Calculated properties

At the r2SCAN meta-GGA level, Zn2CdBe2S5 (space group #160) shows an average volume per atom of 19 Å³/atom.
According to r2SCAN meta-GGA, AlLuIn2Se5S (space group #1) has a hole eff. mass (directional harmonic avg.) of 0.760 m_e, a Γ-point frequency of the computational cell's topmost phonon branch of 307.1 cm^-1 and an E_mix (ref. In2LuAlS6 and In2LuAlSe6, both R3) of 0.457 meV per atom.
According to GFN1-xTB (tight binding), Al4Ga2P3As3 (space group #156) has a bulk elastic modulus of 67 GPa.
At the BLYP+U level, PuCl3 (space group P63/m) (+1.5% biaxial strain in the (0001) plane) shows a maximum site-projected spin moment of 5.121 μ_B.